{"compound": "V_O near the orthorhombic HfO2(100)/amorphous Al2O3 interface", "system": "distance into orthorhombic HfO2 from interface 2: 2.8 Å, site with 4 Hf bonds", "method": "HSE06", "remark": "one site in one model", "total spin moment in charge state +1 [μB]": 1, "R_min(Hf-Hf) across the vacancy (charge +1) [Å]": 3.36, "largest Hirshfeld atomic magnetic moment, on Hf, in charge state +1 [μB]": 0.21}
{"compound": "vacancy-compensated In-doped Pca2₁ ZrO2, In on 6.25% of cation sites and vacancies on 1.56% of O sites", "system": "epitaxially strained to the (111) plane of the polar phase at 0% biaxial strain, in its own lowest-energy orientation, single Zr30In2O63 SQS", "method": "r²SCAN", "remark": "not checked against measurements", "calculated E_gap (counting any defect levels) [eV]": 3.90}
{"compound": "non-crystalline In2O3", "system": "O atom (bonded to 4 In at 2.12 to 2.52 Å), no defects, quench #7", "method": "HSE06 on r²SCAN geometries", "remark": "such values missed their lab check; a learned potential made the glass", "C_Q(¹⁷O) [MHz]": -3.77}
{"compound": "parallel MgBr2-on-HfSe2 heterobilayer sliding from the AbC AbC to the AbC BcA configuration", "system": "stacking order: bottom → top, anions: uppercase, in-plane lattices: strained to match", "method": "optB86b-vdW", "remark": "not checked against measurements; sensitive to the choice of valence shells", "interlayer binding energy, AbC AbC stacking [meV/Å^2]": 18.43, "interlayer slip barrier from AbC AbC stacking [meV per unit cell]": 17.67, "ΔE_b/A for sliding out of AbC AbC stacking [meV/Å^2]": 1.441, "sliding energy barrier from AbC BcA stacking [meV per unit cell]": 7.11, "maximum interlayer shear stress for sliding out of AbC AbC stacking [MPa]": 299}
{"compound": "bare amorphous Al2O3", "system": "O atom (bonded to H and C; donating an H bond to O) of intact adsorbed acetic acid, coverage 0.90 per nm²", "method": "r²SCAN+rVV10", "remark": "one small patch, and a learned potential made the glass; at best metastable, as a reacted form is lower", "internuclear distance of the oxygen-hydrogen bond [Å]": 1.05, "internuclear distance of the oxygen-carbon bond [Å]": 1.29, "H···acceptor distance of the hydrogen bond donated to O [Å]": 1.48, "height above the topmost non-hydrogen atom of the adsorbate-free surface [Å]": 1.5}
{"compound": "Rh(001)/P4mm-PbZr0.5Ti0.5O3(001)/Rh(001) junction in short circuit", "system": "17 cation layers thick, (Zr,Ti)O2-terminated, ordered alloy, fcc Rh electrodes strained to the film, abrupt single-domain model", "method": "LDA on r²SCAN+rVV10 geometries", "remark": "the same calculation in HSE06 missed its lab check; the electrode is strained by up to 6.0%; a band edge may be pinned at the Fermi level", "n-type SBH (polarization away from the interface) [eV]": 1.16, "electron Schottky barrier height with polarization pointing toward the interface [eV]": 0.29, "φ_Bp at the interface where P points from the electrode into the film [eV]": 1.19, "hole barrier height for polarization directed toward the interface [eV]": 2.06}
{"compound": "amorphous In-Ga oxide (In:Ga = 2:1)", "system": "O atom (bonded to 1 In and 2 Ga; 3.69 Å from the defect) at interstitial H (charge -1; as a hydroxyl; nearest metals In at 2.6 Å, In at 2.8 Å, In at 2.8 Å, In at 2.8 Å and Ga at 2.8 Å)", "method": "LAK on r²SCAN geometries", "remark": "such values missed their lab check; a learned potential made the glass; metals trap two of the electrons, and in HSE06 such forms are almost never as stable as charge +1; includes a lasting rearrangement of the glass", "C_Q(¹⁷O) [MHz]": 5.43}
{"compound": "anatase TiO2", "system": "Cr incorporated on the Ti sublattice, charge +2, spin 1, about Cs symmetry, nucleus: Ti with 6 O at 1.86 to 2.02 Å, 3.0 Å from the atom with the most spin, mean of 2 alike", "method": "HSE06", "remark": "not checked against measurements; a lower, rearranged state exists; the ground state is unsure", "⁴⁷Ti quadrupolar coupling constant [MHz]": 12.1, "asymmetry parameter of the electric-field-gradient (EFG) tensor": 0.12}
{"compound": "2H-WSe2", "space_group": "P63/mmc, #194", "system": "complex of a missing W atom and P incorporated on the Se sublattice, 2H polytype, at the measured lattice, charge -2, C1 but nearly Cs symmetry, local vibrational mode: the 2nd highest of 2", "method": "r²SCAN", "remark": "the ground state's spin is unsure; may depend on the cell's size and k-points; may lie within the host's longitudinal optical band", "harmonic vibrational frequency [cm-1]": 328}
{"compound": "acac dissociation from adsorbed Al(acac)(CH3)2 to Al(CH3)2* + acac* on Ru(10-11)", "system": "acac: acetylacetonate", "method": "rev-vdW-DF2", "remark": "this method puts whole depositions too far uphill", "reaction energy for separately adsorbed reactants and products [eV]": 0.58}
{"compound": "hydroxylated monoclinic HfO2(-111), with 2.3 terminal OH and 2.3 bridging OH per nm²", "system": "loss peak (mostly the O-H stretch of OH bonded to Hf) in the infrared difference spectrum (after less before, reacting groups only, field normal to the surface, 20 cm-1 line width) of the step O-H* + TaCl5 → O-TaCl4* + HCl, 1.3 nm² cell", "method": "r²SCAN+rVV10", "remark": "not checked against measurements; the product may have lower forms", "lost infrared intensity, normalised to one cell and quoted for a single line of matching height [km/mol]": 13}
{"compound": "interstitial C near the interface of amorphous HfO2 on amorphous InGaZn4O7", "system": "1.1 Å into the amorphous InGaZn4O7 from interface 2, bonded to 3 O at charge +4, bonded to 1 In + 2 O at charge 0, Fermi level at the VBM of amorphous InGaZn4O7, against graphite", "method": "r²SCAN", "remark": "one site in one model; includes a wider rearrangement of the stack; the defect moves or rebonds away from this site; not converged with the cell's size; not checked against measurements", "defect formation energy in charge state +1 [eV]": 1.92, "defect formation energy in charge state 0 [eV]": 3.15}
{"compound": "HfZrO4", "space_group": "Pc, #7", "system": "N incorporated on the O sublattice, 2Hf+2Zr-coordinated O site (mean 2.19 Å), net spin polarization 1 μB in the 0 charge state and 0 μB in the -1 charge state, 0 state taken in its metastable configuration", "method": "HSE06", "remark": "one charge is never the lowest (negative U); the host also self-traps holes; such barriers missed their lab check, and real ones can be far lower", "Marcus activation energy for hole capture by the defect in charge state -1 [eV]": 0.02}
{"compound": "the reaction Si2H6* → 2 SiH3* on Co/Si-terminated CoSi(100) precovered with 13.7 Si per nm²", "system": "1.17 nm² cell", "method": "r²SCAN+rVV10//rev-vdW-DF2", "remark": "not checked against measurements; the slab's lower magnetic state isn't used", "reaction energy for separately adsorbed reactants and products [eV]": -1.31}
{"compound": "A-La2O3", "system": "complex of a missing O atom and Zr incorporated on the La sublattice, lowest-energy configuration for each charge state", "method": "r²SCAN", "remark": "not checked against measurements", "V_rel (q = +2, E_F = VBM) [Å3]": -7.6, "ΔV_rel (q = +2, E_F = E_C) [Å3]": -7.0}
{"compound": "beta-Si3N4", "system": "complex of Mg incorporated on the Si sublattice and Hf incorporated on the Si sublattice, charge -1, spin 1/2, about Cs symmetry, nucleus: Si with 4 N at 1.73 to 1.75 Å, 3.23 Å from the atom with the most spin, mean of 2 alike", "method": "DD-PBE0 on HSE06 geometries", "atomic spin population (Voronoi partitioning) [electrons]": -0.001}
{"compound": "Si–O bond cleavage in Si(OH)3-OSi(OH)2F (a cluster model of SiO2) by HF in aqueous solution", "system": "3 additional explicit H₂O, etchant at 1 mol L⁻¹, associative reaction path", "method": "LC-ωPBE-D3(BJ)/SMD//B3LYP-D4", "remark": "this method missed its lab check; the change with temperature is unreliable", "log10(k_Eyring/s⁻¹) per bond at 80 °C with 1 mol/L etchant": 3.8}
{"compound": "amorphous GaZnO_x (Ga/Zn = 5/1)", "system": "O atom (bonded to 3 Ga; 3.32 Å from the defect) at an O vacancy (charge 0; the missing O was bonded to 3 Ga; nearest metals Ga at 1.3 Å, Ga at 1.4 Å, Ga at 3.0 Å, Ga at 3.2 Å and Ga at 3.5 Å)", "method": "r²SCAN", "remark": "such values missed their lab check; a learned potential made the glass; includes a lasting rearrangement of the glass", "C_Q(¹⁷O) [MHz]": 4.86, "EFG tensor asymmetry": 0.73}
{"compound": "zircon-type HfSiO4", "system": "complex of H in an interstitial position and Ti incorporated on the Hf sublattice, charge 0, spin 1/2, about C1 symmetry, nucleus: O with 1 Si at 1.62 Å, 1 Hf at 2.11 Å and 1 Ti at 2.17 Å, 2.17 Å from the atom with the most spin", "method": "PBEsol on HSE06 geometries", "isotropic hyperfine interaction with the oxygen-17 nucleus [MHz]": 2.36, "¹⁷O anisotropic HFCC A_aniso (A∥ = A_iso + 2A_aniso) [MHz]": -0.77, "atomic spin population (Voronoi partitioning) [electrons]": 0.000}
{"compound": "diamond cubic Si", "space_group": "Fd-3m", "system": "Ge on Si's site next to Te on Si's site, net spin 1 μB at charge +1 and 0 μB at charge 0", "method": "r²SCAN", "remark": "depends on the cell's size; such values missed their lab check", "ΔE_rel at q = +1, initial geometry q = 0 [eV]": 0.01, "S_HR in charge state +1, from the geometry of charge state 0": 0.43, "effective mode energy in charge state +1, one-dimensional +1/0 configuration coordinate [meV]": 28, "ΔE_rel at q = 0, initial geometry q = +1 [eV]": 0.01, "S_HR in charge state 0, from the geometry of charge state +1": 0.41, "effective mode energy in charge state 0, one-dimensional +1/0 configuration coordinate [meV]": 27}
{"compound": "amorphous In-Ga-Zn oxide (In:Ga:Zn = 5:1:6)", "system": "O atom (bonded to 2 In, 1 Ga and 1 Zn; 3.07 Å from the defect) at an O vacancy (charge 0; the missing O was bonded to 3 In; nearest metals In at 1.5 Å, In at 2.2 Å, In at 2.6 Å, In at 3.5 Å and Zn at 3.5 Å)", "method": "LAK on r²SCAN geometries", "remark": "such values missed their lab check; a learned potential made the glass; includes a lasting rearrangement of the glass", "C_Q(¹⁷O) [MHz]": 3.85}
{"compound": "a-In–Ga–Zn–O with cation ratio In:Ga:Zn = 3:1:1", "system": "O atom (bonded to 1 In and 2 Ga; 3.77 Å from the defect) at interstitial H (charge -1; as a hydroxyl; nearest metals Ga at 2.5 Å, In at 2.6 Å, In at 2.7 Å, Zn at 2.8 Å and In at 2.8 Å)", "method": "HSE06 on r²SCAN geometries", "remark": "such values missed their lab check; a learned potential made the glass; it may ionize in a larger cell; metals trap two of the electrons, and in HSE06 such forms are almost never as stable as charge +1", "C_Q(¹⁷O) [MHz]": 4.11}
{"compound": "cubic Ni3Si", "space_group": "Pm-3m, #221", "system": "vacancy-assisted Ge migration, begun from Ge on an Ni site and an Ni vacancy, lowest pair configuration with Ge relocated to an Si site", "method": "r²SCAN", "net atomic charge of Ge from Bader analysis, lowest-energy state [e]": 0.23, "μ(Ge) in the lowest-energy state [μB]": 0, "defect-induced volume change upon relaxation, lowest-energy state [Å3]": 1.2, "minimum Ge-Ni distance in the ground state [Å]": 2.38, "minimum Ge-Si distance in the ground state [Å]": 2.61}
{"compound": "bare Ag(111) following hydrogen adsorption, 4.6 × 10¹⁴ cm⁻² H added", "system": "cell area 0.86 nm²", "method": "r²SCAN+rVV10", "remark": "this method missed its lab check on level shifts", "work function [eV]": 4.65, "work function change relative to the unmodified surface [eV]": 0.14}
{"compound": "glassy CaMgSi2O6", "system": "one H2O molecule", "method": "r²SCAN on r²SCAN+rVV10 geometries", "remark": "not checked against measurements; a learned potential made the glass; for the intact gas, which may also react with the glass", "E_sol (most stable site, vs. free gas, < 0 if bound, median of 5 cells) [eV]": -1.03}
{"compound": "the reaction AlH(CH3)2* → AlH(CH3)* + CH3* on Al-terminated Al3Ti(110) precovered with 15.0 F per nm²", "system": "1.4 nm² cell", "method": "optB88-vdW//rev-vdW-DF2", "remark": "the same calculation in rev-vdW-DF2 missed its lab check on clean surfaces' barriers; the surface itself rearranges; an adsorbed state may be short-lived; the layer has a lower arrangement that the search missed; the barrier may be too high, as the path starts above the reactants' lowest state; the saddle has no imaginary mode on a rigid slab; the layer rearranges into a higher form than its reference, and a lower one may exist; may include a further rebuilding of the surface; the saddle is mainly another motion than the bond's breaking", "activation energy from the adsorbed reactant [eV]": 1.62}
{"compound": "α-cristobalite SiO2(101) with a single-silanol density of 4.9 nm⁻²", "system": "band of the symmetric Si-N stretch of N bonded to two C and Si (mixed with the symmetric N-C stretch of CH3 bonded to N; one mode per cell) at the reacting site after the step O-SiMe3* + SiH(NMe2)3 → O-SiH(NMe2)2* + SiMe3(NMe2) (earlier: SiMe3(NMe2) binds at O-H and loses NMe2 as HNMe2), simulation cell of 1.6 nm²", "method": "PBEsol", "remark": "the product may have lower forms", "mean bond distance of the stretching bonds [Å]": 1.750}
{"compound": "single Mg atom on free-standing ML 1H-MoTe2 with one empty Te column", "system": "at the saddle point for penetration through the sheet", "method": "r²SCAN+rVV10", "vertical distance from the sheet midplane [Å]": 1.44, "net atomic charge of Mg from Bader analysis [e]": 1.45, "μ_Mg (Hirshfeld) [μB]": 0.06, "total spin moment M_tot [μB]": 2, "d_min(Mg–Mo) [Å]": 2.82, "deformation energy of the sheet [eV]": 2.15}
{"compound": "outward migration of hydrogen at Mo(100)", "system": "H coverage 15.1 nm⁻² (12 atoms/cell), the most weakly held atom returning from its lowest-energy site at depth ≤2.15 Å to its lowest-energy surface site, the rest remaining adsorbed, no tunneling", "method": "r²SCAN+rVV10 + harmonic transition-state theory on rescaled rev-vdW-DF2 geometries and vibrations", "remark": "not checked against measurements", "log₁₀ rate constant (s⁻¹) at 200 °C": 11.5, "log₁₀ rate constant (s⁻¹) at 300 °C": 11.8, "log₁₀ rate constant (s⁻¹) at 400 °C": 12.1}
{"compound": "cubic Ir", "space_group": "Fm-3m, #225", "system": "Si on one Ir site paired with O displaced from the center of a second, vacant Ir site, 108-site supercell, pair separation 4.53 Å, lattice-site separation 3.85 Å, no common host neighbors, O coordinated by 3 Ir", "method": "PBEsol on rescaled r²SCAN geometries", "remark": "the same calculation in r2SCAN missed its lab check on indium's pairs in Cu and Ag; may include binding to the vacancy beside O; the interaction reaches far, so further shells and periodic images may matter", "binding energy (positive for attraction) [eV]": -0.115}
{"compound": "Pca21 Hf0.5Zr0.5O2 with S replacing 1.56% of the anions", "system": "fully relaxed, single Hf16Zr16O63S SQS", "method": "r²SCAN+rVV10", "cell volume divided by the number of cation sites [Å3]": 33.77, "mean polar displacement of the anions from their fluorite sites [Å]": 0.303}
{"compound": "gaseous ReO3(OMe)", "system": "name: methoxotrioxorhenium", "method": "G0W0@ωB97X-D3(BJ)//ωB97X-D3(BJ)", "remark": "not checked against measurements", "ionization energy of occupied level 1, counted from the highest, degenerate levels grouped [eV]": 11.9, "ionization energy of occupied level 2, counted from the highest, degenerate levels grouped [eV]": 12.2, "ionization energy of occupied level 3, counted from the highest, degenerate levels grouped [eV]": 12.5, "ionization energy of occupied level 4, counted from the highest, degenerate levels grouped [eV]": 13.2, "ionization energy of occupied level 5, counted from the highest, degenerate levels grouped [eV]": 14.5, "ionization energy of occupied level 6, counted from the highest, degenerate levels grouped [eV]": 15.1}